A neutral nitrogen-site vacancy (site 7 of 8) in ordered Si₁.₅Ge₁.₅N₄ [Pm] (simulation box of 28 atoms) was studied in DFT-PBEsol, where its calculated widest gap near the Fermi level equals 1.116 eV and its calculated gap between filled and empty levels equals 0.000 eV. A silicon-for-carbon substitution in AsCCsY₂ [P4mm] (substitution level 1/6) was studied in vdW-DF-C09, where its calculated widest gap near the Fermi level equals 0.365 eV and its calculated gap between filled and empty levels equals 0.365 eV. SiC3 [P-4m2] was studied in DFT-PBEsol (remark: doubtful: the cell and its end members may not have kept one structure), where its energy of mixing from Si and C in the Fd-3m structure equals 424.0 meV/atom. A germanium-for-bismuth substitution (site 3 of 4) in ordered Bi₂Se₁.₅Te₁.₅ [Cm] (substitution level 1/12) was studied in r2SCAN+rVV10 (remark: doubtful: the moment doesn't fit the electron count, so bands are partly filled on this k-mesh), where its net spin moment of the cell equals 0.778 μB and its largest spin moment on one atom equals 0.086 μB. The (100) surface of MgCu2O3 [Pmmn] (6.1 Å film) was studied in DFT-PBE, where its work function equals 4.63 eV. Within DFT-PBEsol, the (001) surface of α-cristobalite SiO2 [P43212] (8.8 Å film) is found to have a mean distance to the nearest neighbour of 1.602 Å, a distance between the film's outermost nuclei of 7.871 Å and a shortest distance between two atoms of 1.529 Å. Within DFT-HSE06, a (001)-oriented tetragonal rutile vanadium dioxide surface (film 4.2 angstroms in thickness) (remark: doubtful: this k-mesh is coarse for a metal) is found to have an ionization potential of 6.47 eV. The (111) surface of RhAl3 [Pm-3m] (4.4 Å film) was studied in SevenNet-l3i5 (machine-learned potential), where its surface energy equals 0.86 J/m2.